{"compound": "Sb4MnSe8", "space_group": "R-3m, no. 166", "system": "at the lattice parameters of Ti4MnSe8", "method": "DFT-r2SCAN", "density of states N(E) averaged over approximately E_F ± 0.4 eV [states/eV per atom]": 0.260, "spin polarization P close to the Fermi level [%]": 1.40, "largest atomic spin magnetic moment [Bohr magnetons]": 4.021}
{"compound": "Ni3Fe8Co", "space_group": "P2/m, no. 10", "system": "at the lattice parameters of CoFe8Pt3", "method": "HSEsol", "density of states N(E) averaged over approximately E_F ± 0.4 eV [states/eV per atom]": 0.358, "spin polarization P close to the Fermi level [%]": -34.64, "largest atomic spin magnetic moment [Bohr magnetons]": 3.424}
{"compound": "Sn5S3Se6Te", "space_group": "P3m1, no. 156", "system": "at the lattice parameters of Pt5S3Se6Te", "method": "rev-vdW-DF2", "density of states N(E) averaged over approximately E_F ± 0.4 eV [states/eV per atom]": 0.309}
{"compound": "Co3Mo2Si", "space_group": "P6_3/mmc, no. 194", "method": "SOGGA", "density of states N(E) averaged over approximately E_F ± 0.4 eV [states/eV per atom]": 1.150}
{"compound": "Mn12Si5", "space_group": "R32, no. 155", "method": "EV93", "density of states N(E) averaged over approximately E_F ± 0.4 eV [states/eV per atom]": 0.972, "spin polarization P close to the Fermi level [%]": -6.35, "largest atomic spin magnetic moment [Bohr magnetons]": 2.828}
{"compound": "molybdenum triselenide", "space_group": "P2_1/c, no. 14", "method": "SOGGA11", "density of states N(E) averaged over approximately E_F ± 0.4 eV [states/eV per atom]": 0.423}
{"compound": "BaMn2As2O", "space_group": "P4/mmm", "system": "spins up-up-down", "method": "AM05", "density of states N(E) averaged over approximately E_F ± 0.4 eV [states/eV per atom]": 0.596, "spin polarization P close to the Fermi level [%]": -9.06, "largest atomic spin magnetic moment [Bohr magnetons]": 2.756, "ΔE vs. the calculation with initially parallel spins [meV per Mn atom]": 14.53}
{"compound": "ZnPtHfMg", "space_group": "P4/nmm, no. 129", "method": "HSE12s", "density of states N(E) averaged over approximately E_F ± 0.4 eV [states/eV per atom]": 0.336}
{"compound": "Ga5Pd", "space_group": "I4/mcm, no. 140", "method": "vdW-DF-cx", "density of states N(E) averaged over approximately E_F ± 0.4 eV [states/eV per atom]": 0.263}
{"compound": "Ag3ZnCd6Sr", "space_group": "Amm2, no. 38", "system": "at a pressure of 4 GPa", "method": "DFT-r2SCAN", "density of states N(E) averaged over approximately E_F ± 0.4 eV [states/eV per atom]": 0.372}
{"compound": "MnFe5Ni2", "space_group": "I4/mmm", "method": "DFT-r2SCAN", "density of states N(E) averaged over approximately E_F ± 0.4 eV [states/eV per atom]": 0.856, "spin polarization P close to the Fermi level [%]": -62.05, "largest atomic spin magnetic moment [Bohr magnetons]": 3.110}
{"compound": "WAg12", "space_group": "Im-3", "method": "HSE03", "density of states N(E) averaged over approximately E_F ± 0.4 eV [states/eV per atom]": 0.430}
{"compound": "RuScHf", "space_group": "Pmmm, no. 47", "method": "DFT (LDA)", "density of states N(E) averaged over approximately E_F ± 0.4 eV [states/eV per atom]": 0.838}
{"compound": "ZrTiWTe6", "space_group": "P-31m", "method": "rev-vdW-DF2", "density of states N(E) averaged over approximately E_F ± 0.4 eV [states/eV per atom]": 0.549, "energy relative to the P312 ordering [meV/atom]": 1.695}
{"compound": "CoAuCu4Sn6", "space_group": "P-3m1", "system": "at 5 GPa", "method": "DFT-PBEsol", "density of states N(E) averaged over approximately E_F ± 0.4 eV [states/eV per atom]": 0.400}
{"compound": "Au5Ag5Pt2", "space_group": "Pmmm, no. 47", "system": "under uniaxial strain of -1% in the [010] direction", "method": "DFT-PBEsol", "density of states N(E) averaged over approximately E_F ± 0.4 eV [states/eV per atom]": 0.384, "energy relative to the unstrained structure [meV/atom]": 0.501, "uniaxial stress (+ tensile, − compressive) [GPa]": -0.850}
{"compound": "Bi2Sc6SbS3", "space_group": "C2/m, no. 12", "method": "DFT-PBEsol", "density of states N(E) averaged over approximately E_F ± 0.4 eV [states/eV per atom]": 0.537}
{"compound": "GaZn2AgO4", "space_group": "Fmm2, no. 42", "method": "WC", "density of states N(E) averaged over approximately E_F ± 0.4 eV [states/eV per atom]": 0.290}
{"compound": "AgZn2S4", "space_group": "Fd-3m, no. 227", "method": "TM", "density of states N(E) averaged over approximately E_F ± 0.4 eV [states/eV per atom]": 0.858}
{"compound": "Sr2NiO3Br", "space_group": "P4/nmm", "method": "r2SCAN+rVV10", "density of states N(E) averaged over approximately E_F ± 0.4 eV [states/eV per atom]": 0.260, "spin polarization P close to the Fermi level [%]": 54.96, "largest atomic spin magnetic moment [Bohr magnetons]": 0.931}
{"compound": "Al2GaN2As", "space_group": "P3m1, no. 156", "method": "vdW-DF2", "density of states N(E) averaged over approximately E_F ± 0.4 eV [states/eV per atom]": 0.150}
{"compound": "Sn3TaSSe7", "space_group": "P3m1, no. 156", "system": "under biaxial strain of -0.5% in the (0001) plane", "method": "rVV10", "density of states N(E) averaged over approximately E_F ± 0.4 eV [states/eV per atom]": 0.257, "energy relative to the unstrained structure [meV/atom]": 0.448, "average in-plane stress (tensile positive) [GPa]": -0.600}
{"compound": "Zn2Au2Pb3P4", "space_group": "P-3m1, no. 164", "method": "DFT-HSE06", "density of states N(E) averaged over approximately E_F ± 0.4 eV [states/eV per atom]": 0.146}
{"compound": "NiPtCo5Fe7", "space_group": "P4mm, no. 99", "method": "DFT-r2SCAN", "density of states N(E) averaged over approximately E_F ± 0.4 eV [states/eV per atom]": 0.599, "spin polarization P close to the Fermi level [%]": -58.12, "largest atomic spin magnetic moment [Bohr magnetons]": 3.109}